DFT results

Calculations on a-Ge₂₉Si₁₈Se₅₃ with r2SCAN+rVV10 (remark: a learned potential made the glass; this method failed its lab check; its conductivities tend to be low) yield a thermal conductivity at 300 K from Allen-Feldman theory of 0.171 W/mK and a thermal diffusivity (300 K) of 0.125 mm²/s.
Calculations on a-Ge₄₆Se₅₄ with r2SCAN+rVV10 (remark: a learned potential made the glass; this method failed its lab check; its conductivities tend to be low) yield a thermal conductivity at 300 K from Allen-Feldman theory of 0.195 W/mK and a thermal diffusivity (300 K) of 0.134 mm²/s.
Calculations on amorphous 70.9In₂O₃-17.1SiO₂-12WO₃ (mol%) with r2SCAN+rVV10 (remark: a learned potential made the glass; this method failed its lab check; its conductivities tend to be low) yield a thermal conductivity at 300 K from Allen-Feldman theory of 0.689 W/mK and a thermal diffusivity (300 K) of 0.288 mm²/s.
Calculations on a-Sb₃₈As₂₀Te₄₂ with r2SCAN+rVV10 (remark: a learned potential made the glass; this method failed its lab check; its conductivities tend to be low) yield a thermal conductivity at 300 K from Allen-Feldman theory of 0.153 W/mK and a thermal diffusivity (300 K) of 0.125 mm²/s.